Computed values

## ordered KNaSe$_{0.5}$Te$_{0.5}$ (P4mm, no. 99)
r2SCAN+D3(BJ)-ATM results
computed maximum bandgap in the neighbourhood of the Fermi energy: 2.568 eV
computed energy gap between occupied and unoccupied states: 2.568 eV

## 1T-ZrTe2 (P-3m1), Pb substituting for Zr, 25% Pb
optB86b-vdW results
DOS near E$_{F}$ (about ±0.4 eV): 0.541 states/eV per atom

## CaCu2In (Pmma), neutral O interstitial, 32-atom cell
DFT-PBEsol results
DOS near E$_{F}$ (about ±0.4 eV): 0.389 states/eV per atom

## Cs2Rh2NiS4 (Fmmm)
MACE-MPA-0 (machine-learned potential) results
remark: doubtful: it relaxed to a cell whose proportions differ from the given one's by over 8%
E$_{f}$: -0.71 eV/atom

## Ag$_{2}$Cr$_{2}$SiS$_{6}$ (C2/m, no. 12), (010)-oriented surface, t$_{film}$ = 5.1 Å
DFT-PBEsol results
remark: not the ground state
highest spin moment of any atom: 2.811 Bohr magnetons

## Ba6Mg2In (Fmmm), neutral Ba vacancy (next to 9 Ba, 2 In and 2 Mg), 27-atom cell
DFT-r2SCAN results
mean outward relaxation of the nearest neighbours around the defect: -0.018 Å
maximum atomic displacement in the host lattice: 0.638 Å

## Ti$_{2}$MoN$_{3}$ (P4/mmm, no. 123)
DFT-PBEsol results
computed band-gap energy: 0.00 eV

## Ca$_{3}$InNSb$_{2}$ (Immm, no. 71), neutral antimony-on-indium antisite defect, 35-atom simulation cell
DFT-r2SCAN results
mean outward relaxation of the nearest neighbours around the defect: 0.041 Å
maximum atomic displacement in the host lattice: 0.041 Å

## CaSn$_{2}$Te$_{3}$ (Immm, no. 71)
PET-OMat-S (machine-learned potential) results
E$_{f}$: -0.73 eV/atom

## BaHg2 (Imma), (110) surface, 10.8 Å film
DFT (LDA) results
work function Φ: 3.15 eV

## CaRhBi$_{2}$ (P4/nmm, no. 129)
r2SCAN+D3(BJ)+SOC results
DOS near E$_{F}$ (about ±0.2 eV): 0.718 states/eV per atom

## ordered Hf$_{0.25}$Zr$_{0.75}$O$_{2}$ (P422, no. 89)
MACE-MPA-0 (machine-learned potential) results
average volume per atom: 11.5 Å3/atom

## V$_{7}$Rh (I4/mmm, no. 139)
DFT-PBEsol results
DOS near E$_{F}$ (about ±0.4 eV): 0.972 states/eV per atom

## GeSiC (I4$_{1}$md, no. 109), (110)-oriented surface, t$_{film}$ = 14.2 Å
DFT-PBEsol results
electron affinity: 5.04 eV

## InSnGaF$_{6}$ (P3, no. 143)
DFT-HSE06 results
remark: doubtful: it includes the strain energy of another functional's geometry
E$_{f}$: -2.33 eV/atom

## V$_{4}$W$_{5}$ (I4/mmm, no. 139), titanium substitutional on vanadium, dopant: Ti, 25%
TM results
DOS near E$_{F}$ (about ±0.4 eV): 0.916 states/eV per atom

## ordered InP$_{0.25}$As$_{0.75}$ (R$\bar{3}$m, no. 166), (11$\bar{2}$0)-oriented surface, t$_{film}$ = 9.9 Å
DFT-HSE06 results
computed band-gap energy: 0.00 eV

## ordered Si$_{0.5}$Sn$_{0.5}$ (P4$_{3}$22, no. 95), (001)-oriented surface, film thickness: 8.9 Å, termination: H
WC results
electron affinity: 3.69 eV

## Zr3Ni4Si2 (P-62m), (10-10) surface, 16.3 Å film
DFT-PBEsol results
work function Φ: 3.85 eV

## germanium (P$\bar{3}$m1, no. 164), substitutional tantalum atom, 1 of 36 replaced
DFT-r2SCAN results
remark: doubtful: the cell may not be fully relaxed
ΔV$_{atom}$/V$_{atom}$: 1.627 %

## barium hydride chloride (P4/nmm, no. 129)
vdW-DF2 results
stiffness matrix element C44: 17.95 GPa
isotropic Poisson ratio (VRH): 0.277
polycrystalline P-wave velocity: 3.873 km s⁻¹
polycrystalline transverse sound velocity: 2.152 km s⁻¹
Θ$_{D}$ (elastic): 245.2 K

## MgYAu2Zn2 (P-3m1), (11-20) surface, 4.4 Å film
DFT (LDA) results
DOS near E$_{F}$ (about ±0.2 eV): 0.663 states/eV per atom

## La$_{3}$FeC$_{3}$ (Cmcm, no. 63), (001)-oriented surface, t$_{film}$ = 8.2 Å
DFT-PBEsol results
⟨d$_{NN}$⟩: 2.103 Å
film thickness (nucleus to nucleus): 5.432 Å
min. internuclear distance: 1.761 Å

## CaPdZnGa (R3m, no. 160), (11$\bar{2}$0)-oriented surface, t$_{film}$ = 6.5 Å
DFT-HSE06 results
remark: doubtful: it includes the strain energy of another functional's geometry
surface formation energy: 0.94 J/m^2

## ordered Cd$_{0.625}$Hg$_{0.375}$S$_{0.5}$Se$_{0.5}$ (R3m, no. 160), chlorine substitutional on selenium (site 2 of 4), 1 of 12 replaced
DFT-HSE06 results
computed maximum bandgap in the neighbourhood of the Fermi energy: 0.554 eV
computed energy gap between occupied and unoccupied states: 0.000 eV

## Au$_{6}$Cu$_{7}$ (R$\bar{3}$m, no. 166), (10$\bar{1}$1)-oriented surface, t$_{film}$ = 4.2 Å
DFT-PBEsol results
work function Φ: 4.97 eV

## Sc$_{2}$FePt (P4/mmm, no. 123), (110)-oriented surface, t$_{film}$ = 9.0 Å
mBEEF results
magnetization M: 0.49 μB/atom

## VW4Si3 (I4/mcm), (100) surface, 9.6 Å film
r2SCAN+SOC results
surface formation energy: 3.05 J/m^2

## Y$_{6}$Bi$_{2}$Sb$_{3}$Te (C2/m, no. 12), neutral yttrium self-interstitial, 36-atom host supercell, chemical potentials taken from the elemental phases
r2SCAN+D3(BJ)-ATM results
remark: doubtful: it includes the strain energy of another functional's geometry
defect formation energy: 4.06 eV

## La5Rh2Au (Fmmm), neutral Rh vacancy (site 1 of 2), 32-atom cell
HISS results
DOS near E$_{F}$ (about ±0.4 eV): 0.920 states/eV per atom

## FeCoPt$_{4}$Ni$_{4}$ (P4mm, no. 99), (110)-oriented surface, t$_{film}$ = 3.8 Å
DFT-PBEsol results
magnetization M: 0.97 μB/atom

## iron(II) niobate (C2/m, no. 12), (001)-oriented surface, t$_{film}$ = 6.0 Å
LDA+U results
ionization potential: 4.56 eV